RuO(CH2CHCHCH2)* dissociation to Ru(CH2CHCHCH2)* + O* at the (10-11) surface of ruthenium
functional: rev-vdW-DF2
remark: this method missed its lab check
E_TS − E_IS, with the adsorbed reactant as initial state: 0.30 eV

reaction Mo((CH3)3CN)2(N(CH3)2)2* → Mo((CH3)3CN)2(CH3NCH2)(N(CH3)2)* + H* on Mo(110) precovered with 4.6 H per nm², A = 1.75 nm²
functional: optB88-vdW//rev-vdW-DF2
remark: the same calculation in rev-vdW-DF2 missed its lab check on clean surfaces' barriers
E_TS − E_IS, with the adsorbed reactant as initial state: 0.45 eV
E_TS − E(gas-phase reactant): -4.17 eV
ΔE_a,app (covered − clean), with gas-phase reference states: 0.03 eV

Ir(CF3C(O)CC(CF3)O)(CO)2* → Ir(CO)2* + CF3C(O)CC(CF3)O* on Ir(211)
functional: rev-vdW-DF2
remark: this method missed its lab check
E_TS − E_IS, with the adsorbed reactant as initial state: 0.14 eV

splitting of surface-bound CH3Cl into surface-bound CH3 and one chlorine adatom on the nickel/silicon-terminated (010) face of NiSi (b the shortest axis, c the longest)
functional: optB88-vdW//rev-vdW-DF2
remark: the same calculation in rev-vdW-DF2 missed its lab check
E_TS − E_IS, with the adsorbed reactant as initial state: 0.67 eV
E_TS − E(gas-phase reactant): 0.26 eV